Computed values

r²SCAN with HSE06 band edges predicts that Hf2Ga3 on GaAs(110) (remark: this method failed its lab check) has an n-type Schottky barrier height of 0.45 eV and a p-type Schottky barrier height of 0.78 eV.
r²SCAN with HSE06 band edges predicts that the HfB2/AlSb(001) interface (remark: this method failed a lab check: a barrier's change between two contacts on one III–V crystal; this method failed a lab check: a barrier's change between two nitrides or other such compounds on Si or Ge) has an n-type Schottky barrier height of 0.86 eV and a p-type Schottky barrier height of 0.71 eV.
r²SCAN+rVV10 with HSE06 band edges predicts that the LiAlO2(100)–Fe(110) interface has an n-type Schottky barrier height of 2.44 eV.
r²SCAN+rVV10 predicts that Pm-3m SrZrO3(110) on F-43m ZnSe(110) has a separation work of 1.13 J m-2, a shortest film–substrate distance of 1.93 Å and an interface dipole potential of -0.84 eV.